Simulation summary

According to DFT-r2SCAN, a neutral Cu vacancy in Cs2RbK2CuSb2 (R-3m) (32-atom cell, from the pure elements) has a formation energy of 0.64 eV.
At the DFT (LDA) level, a neutral missing Ir atom (v(Ir)) (8-fold site) in Al₈Cu₃Ni₃Ir₂ (P4mm) (32-atom cell, μi = μi(pure element)) (remark: doubtful: it includes the strain energy of another functional's geometry) shows a formation energy of 2.02 eV.
According to MS1, the (100) facet of ZnCa₄O₅ (I4) (slab thickness = 11.0 Å) has an E_vac − E_VBM of 4.03 eV.
At the SOGGA level, the (100) facet of Zn₄STe₃ (I4̄2m) (slab thickness = 14.7 Å) shows an E_vac − E_VBM of 4.73 eV.
According to HISS+SOC, the (010) facet of HgCdBeTe₃ (Cm) (slab thickness = 4.3 Å) has an E_vac − E_CBM of 3.04 eV.
At the DFT-HSE06 level, the (110) facet of SnPt₄ (I4/m) (slab thickness = 8.9 Å) shows a theoretical band-gap energy of 0.00 eV.
At the DFT-HSE06 level, neutral F at an interstitial site (Fᵢ) in Ca₂AsI (R3̄m) (28-atom cell, μi = μi(pure element)) (remark: doubtful: it includes the strain energy of another functional's geometry) shows a formation energy of -2.59 eV.
At the HSE12s level, TaHfN₂ (P3̄m1) shows a N(E) within ~0.4 eV of EF of 0.352 states/eV per atom.
According to DFT-r2SCAN, Rh₆Ti₂B (Fm3̄m) has a lattice parameter a of 7.835 Å. Experimentally, it has a = 7.819 Å (298 K).
At the DFT-r2SCAN level, the (100) facet of Ni₂SrP₂ (I4/mmm) (slab thickness = 7.8 Å) shows a WF of 3.54 eV.
At the HSE03 level, Cu₂Au₅ (C2/c) shows a N(E) within ~0.4 eV of EF of 0.260 states/eV per atom.
At the r2SCAN+D3(BJ)-ATM level, the (010) facet of Ti₂NbHfC₄ (Cm) (slab thickness = 7.8 Å) shows a theoretical band-gap energy of 0.00 eV.
According to WC, the (010) facet of silicon (Si) (P2₁/m) (11.5 Å thick hydrogen-passivated film) has an E_vac − E_VBM of 4.82 eV.
At the DFT-HSE06 level, LaFeCoAsN (Cmc21) (remark: doubtful) shows a total magnetic moment per atom of 0.38 μB/atom.
At the r2SCAN+D3(BJ) level, Sc₄S₃ (Cmmm) shows a N(E) within ~0.4 eV of EF of 0.518 states/eV per atom.
At the SOGGA level, the (010) facet of VTiO₄ (Imm2) (slab thickness = 9.4 Å) shows a total magnetic moment per atom of 0.15 μB/atom.